| formula | case | functional | remark | E_seg,min (from a bulk Ru substitutional site, negative if bound) [eV] |
|---|---|---|---|---|
| Sn at the Σ7 (0001) twist grain boundary in hcp Ru | solute coverage of one atom per 1.33 nm² | PBEsol | the same calculation in r2SCAN missed its lab check | -0.78 |